{"formula": "Bi2CoO3(SO4)", "sg": "Pbcm", "xc": "r2SCAN+U+rVV10", "electrons per atom (filled shells, S 3p)": 1.2, "band centre from the valence band top (filled shells, S 3p) [eV]": -7.08, "electrons per atom (filled shells, O 2p)": 5.0, "band centre from the valence band top (filled shells, O 2p) [eV]": -3.43}
{"formula": "YAgHg2F8", "sg": "I422", "xc": "r2SCAN meta-GGA", "electrons per atom (filled shells, Ag 4d)": 10, "band centre from the valence band top (filled shells, Ag 4d) [eV]": -0.41, "electrons per atom (filled shells, Y 4d)": 0.9, "band centre from the valence band top (filled shells, Y 4d) [eV]": -4.71, "electrons per atom (filled shells, Hg 5d)": 9.9, "band centre from the valence band top (filled shells, Hg 5d) [eV]": -5.24}